Calculated properties

PBEsol + a wind-force scattering model run on iridium (space group Fm-3m), impurity-diffusion jump of one rhenium atom into a neighboring iridium vacancy, jump distance 2.72 Å, fractional displacement (0, 0.5, 0.5) (remark: the same calculation in r2SCAN missed its lab check; not relaxed in its magnetic state; its sign is often wrong in transition metals) finished: electron-wind coefficient K, the wind's effective charge times the resistivity (negative if pushed along the electron flow) (current along the jump) = 163 μΩ cm
HSE06 on r2SCAN+rVV10 geometries run on Y dopant on the Al sublattice at the (10-10)-plane 180° domain wall in wurtzite AlN, zigzag IDB*, εxx = εyy = +4% with z along the polar axis, charge q = 0, 1 defect per 94 Å² of domain wall (remark: not checked against measurements) finished: binding energy to the wall (positive if they attract) = 0.198 eV, size of its energy difference between the two domains = 0.000 eV
r2SCAN run on alpha-gallia (space group R-3c), F atom occupying an O lattice site, charge state +1 finished: displacement of F from the lattice site = 0.13 Å
PBEsol ΔSCF on r2SCAN+rVV10 geometries run on bare Rh(111) slab, O atom (bonded to H and O) of intact adsorbed H2O2, areal coverage of 1.01 per square nanometer (remark: at best metastable, as a reacted form is lower) finished: core-level O 1s binding energy (from the Fermi level, calibrated to one measured line) = 531.62 eV
LAK on r2SCAN geometries run on amorphous In-Zn oxide (In:Zn = 1:3), Zn atom (bonded to 4 O; 2.90 Å from the defect) at interstitial H (charge +1; as a hydroxyl; nearest metals Zn at 2.4 Å, Zn at 2.4 Å, Zn at 2.5 Å, Zn at 2.9 Å and Zn at 2.9 Å) (remark: such values missed their lab check; a learned potential made the glass) finished: quadrupole coupling C_Q of ⁶⁷Zn = 33.4 MHz
r2SCAN+rVV10 run on PCl3/a-Al2O3 with 7.2 surface OH groups per nm², molecular adsorbate, areal density 0.90 nm⁻² (remark: one small patch, and a learned potential made the glass; the surface is metastable, as it has a lower form; at best metastable, as a reacted form is lower in r2SCAN+rVV10) finished: net Bader charge on the adsorbate = -0.04 e, vacuum level shift on adsorption = 0.23 eV
r2SCAN-D4//ωB97X-D3(BJ) run on the gas-phase reaction HfCp2Cl2 + cyclo[CH2SiH2CH2SiH2] → Hf(CH2SiH2CH2SiH2Cl)Cp2Cl, second reactant: a molecular model of a carbosilane ring of two Si; surface modeled: a low-k organosilicate (remark: not checked against measurements; another of the model's groups binds in the highest saddle, which may lie too low) finished: activation enthalpy at 298 K (from separated reactants, singlet path) = 164.5 kJ/mol
DD-r2SCAN run on diamond-cubic germanium, substitutional Cu dopant, N↑ − N↓ equivalent to 1 μB at q = 0 and 2 μB at q = -1 (remark: the spin is unsure; depends on the cell's size; such values missed their lab check) finished: vertical emission energy if radiative (electron capture at charge 0) = 0.53 eV, vertical photoionization energy (electron release from charge -1) = 0.57 eV, vertical emission energy if radiative (hole capture at charge -1) = 0.13 eV, vertical photoionization energy (hole release from charge 0) = 0.18 eV
r2SCAN (VASP) run on SiC (space group F-43m), interstitial Li at the intrinsic stacking fault on (111), charge +1 (remark: not checked against measurements; uncertain by about 0.01 eV from the potential step across the fault) finished: segregation energy (on the lowest site in the fault, negative if bound, from the side of the polar fault on which the guest's energy is lower) = 0.241 eV, segregation energy (on the lowest site near the fault, negative if bound, from the side of the polar fault on which the guest's energy is lower) = 0.002 eV
HSE06 run on an adatom of Au on free-standing monolayer 1T-ZrSe2 (remark: such sites, shapes and spins missed their lab check) finished: height of the Au atom above the sheet's outer atomic plane (charge 0) = 0.49 Å, Bader charge of the Au atom (charge 0) = -0.17 e, net spin moment (charge -1) = 0.0 μB, distance from the Au atom to its nearest neighbour, Se (charge -1) = 2.54 Å, height of the Au atom above the sheet's outer atomic plane (charge -1) = 0.35 Å, Bader charge of the Au atom (charge -1) = -0.32 e
r2SCAN+rVV10 run on clean GaN (10-10) facet, reaction In (adatom) + Ga (top layer) → In (top layer) + Ga (adatom) (incorporation of an adatom), 1.32 nm² surface cell (remark: includes a rearrangement of the surface) finished: Bader charge of the In atom (as an adatom) = 0.46 e
r2SCAN+rVV10 run on beta-Si3N4 (0001) with 6.0 OH and 6.0 NH groups per nm², reaction O-[C3H9Si]* + MoCl5 → O-MoCl4* + [C3H9Si]Cl at a full inhibitor layer of (dimethylamino)trimethylsilane (bound by SiMe3(NMe2) + H* → SiC3H9* + C2H7N; 2.0 per nm²), 1.50 nm² supercell (remark: not checked against measurements; the separated products may be too high; the slab has a lower form) finished: reaction energy (from the separated reactants to the separated products) = 0.24 eV
r2SCAN+rVV10//rev-vdW-DF2 run on SiH3OC(CH3)(CHC(CH3)(O)) on Ni(111) (remark: the same calculation in rev-vdW-DF2 missed its lab check on binding energies; a lower, chelated state may have been missed; some starts fell apart, so it may be short-lived) finished: harmonic free energy of adsorption at 10 Pa (200 °C) = 0.33 eV, harmonic free energy of adsorption at 10 Pa (300 °C) = 0.59 eV, harmonic free energy of adsorption at 10 Pa (400 °C) = 0.86 eV
LAK on r2SCAN geometries run on amorphous In-Ga-Zn oxide (In:Ga:Zn = 3:1:1), O atom (neighbours Ga at 1.87 Å (which has 3 O), In at 2.07 Å (4 O), In at 2.17 Å (5 O); 2.15 Å from the defect) at an O vacancy (charge +1; the missing O was bonded to 2 In and 1 Ga; nearest metals Ga at 1.9 Å, In at 2.2 Å, In at 2.6 Å, In at 3.5 Å and In at 3.7 Å) (remark: a learned potential made the glass; it may ionize in a larger cell; this form is never the stable one in HSE06) finished: net s spin on the atom (in its PAW sphere) = 0.012 electrons, net p spin on the atom (in its PAW sphere) = 0.037 electrons
r2SCAN on r2SCAN+rVV10 geometries run on Ru(0001), with a quarter layer of O in hcp hollows (2×2), N atom (bonded to 3 C, and to Ru of the surface; one of 2 alike) of intact adsorbed 1,3-dimethylimidazol-2-ylidene, coverage 0.99 per nm² (remark: a bond of the surface opens) finished: Bader charge of N (ground state) = -1.17 e, Bader charge of N (with the core hole, counting its charge) = -1.16 e, adsorbate's gain of Bader electrons with the core hole (which overstates the charge transfer) = 0.78
HSE06 on r2SCAN geometries run on low-density amorphous structure of InGaZnO4 at 5.53 grams per cubic centimetre, In atom (neighbours O at 2.08, 2.13, 2.14, 2.41 and 2.58 Å; nearest metal Ga at 3.10 Å; 1.93 Å from the defect) with the most spin in its sphere at an O vacancy holding one H (charge 0; as H on metal; the missing O was bonded to 3 In and 1 Ga; nearest metals In at 1.9 Å, Zn at 2.1 Å, In at 2.3 Å, Ga at 3.0 Å and Ga at 3.5 Å) (remark: not checked against measurements; a learned potential made the glass; this method's Ga and In couplings were 30 to 70% too small in two measured radicals; the isotropic part lacks core polarization; this form is never the stable one in HSE06) finished: isotropic ¹¹⁵In hyperfine coupling = 4199 MHz, principal ¹¹⁵In hyperfine value (smallest in size) = 4123 MHz, principal ¹¹⁵In hyperfine value (middle in size) = 4130 MHz, principal ¹¹⁵In hyperfine value (largest in size) = 4343 MHz
LDA run on rutile TiO2 with 1 Al for Ti and 1 F for O in 8 formula units, lowest arrangement found, (001) film at -2% biaxial strain, space group Cm, the ideal rutile cell's axes a ≤ b, single domain at 0 K and fixed strain (remark: the same calculation in r2SCAN+rVV10 missed its lab check; r2SCAN+rVV10 missed a lab check of how strain shifts anatase's soft mode; undoped rutile TiO2 comes out much too soft) finished: polarization induced by 1 MV/cm (normal to the film, in the softer sense) = 8.37 μC/cm², energy density stored at 1 MV/cm (normal to the film, in the softer sense) = 4.16 J/cm³
rev-vdW-DF2 run on Ge in place of one Si atom 2.7 Å below the Si-terminated hexagonal MoSi2(10-11) surface finished: height of Ge above the clean surface's top atoms = -2.70 Å, displacement of Ge from the lattice site = 0.03 Å, distance from Ge to the nearest Mo = 2.55 Å, distance from Ge to the nearest Si = 2.61 Å, Bader charge of Ge = -0.20 e, largest displacement of a host atom = 0.10 Å
ωB97M-V//PBE0-D3(BJ) run on gas-phase reaction MnCp(CO)2(thf) → MnCp(CO)2 + THF, thf: tetrahydrofuran (remark: this method missed its lab check; unsure, as CCSD(T) disagrees; a ground state's spin is unsure) finished: bond dissociation enthalpy at 298 K = 78.7 kJ/mol, Gibbs energy of reaction at 298 K and 1 bar = 20 kJ/mol, Gibbs energy of reaction at 500 K and 1 bar = -21 kJ/mol, Gibbs energy of reaction at 700 K and 1 bar = -62 kJ/mol
ωB97M-V/C-PCM//B3LYP-D4 run on the aqueous cleavage of the B-O bond of B(OH)F-OSi(OH)3 (a cluster model of borosilicate glass) by acid hydrolysis with H3O⁺, 3 further explicit waters, etchant at 1 mol/L, associative path (remark: this method missed its lab check; probably too high, as the hydronium must stay beside the bond) finished: Gibbs energy of the reactant complex relative to the separated reactants (25 °C) = 35.2 kJ/mol, Gibbs energy of the first transition state relative to the separated reactants (B-O forms, 25 °C) = 54.1 kJ/mol, Gibbs energy of the first intermediate relative to the separated reactants (adduct, 25 °C) = 40.9 kJ/mol, Gibbs energy of the second transition state relative to the separated reactants (2 H transfers, 25 °C) = 64.0 kJ/mol, Gibbs energy of the second intermediate relative to the separated reactants (adduct, 25 °C) = 54.1 kJ/mol, Gibbs energy of the third transition state relative to the separated reactants (B-O breaks, 25 °C) = 65.3 kJ/mol
harmonic transition-state theory on r2SCAN+rVV10//rev-vdW-DF2 run on the reaction Si2H6* + F* → SiH3SiH2* + HF* on Mo(110) precovered with 7.1 F per nm², 1.12 nm² cell (remark: the same calculation in rev-vdW-DF2 missed its lab check on clean surfaces' barriers; the layer rearranges into a higher form than its reference, and a lower one may exist; an adsorbed state may be short-lived; an adsorbate has partly split) finished: log10 of the backward rate constant in s⁻¹ (300 °C, per site at unit coverages) = -1.4
TASK run on an O vacancy near the interface of amorphous HfO2 on amorphous Al2O3, 0.5 Å into the amorphous Al2O3 from interface 2, at a site bonded to 2 Al + 1 Hf (remark: one site in one model; a metastable level in HSE06; a nearby site is lower; a lower state of another sort isn't counted; not converged with the cell's size; a lower structure may be missing; the same calculation in HSE06 missed its lab check) finished: transition level above valence band of amorphous HfO2 (+2/+1) = 2.66 eV
r2SCAN+rVV10 run on hydroxyl-terminated bixbyite In2O3(111) (3.4 bridging OH nm⁻²) with an additional 2.3 HF nm⁻² adsorbed, reaction HF(g) → HF(surface, split or whole), 1.78 nm² surface cell (remark: not checked against measurements; a rebuilt layer, which a real surface needn't reach) finished: mean reaction energy (from zero up to this coverage) = -1.59 eV, mean reaction energy (from 1.1 per nm² up to this coverage) = -1.55 eV
ωB97X-D3(BJ) run on gaseous CoH⁻, quartet, anion of: cobalt monohydride (remark: a ground state's spin is unsure) finished: Hirshfeld charge on the Co atom = -0.74 e, Hirshfeld charge on the H atom = -0.26 e, Hirshfeld spin population on the Co atom = 2.90, Hirshfeld spin population on the H atom = 0.09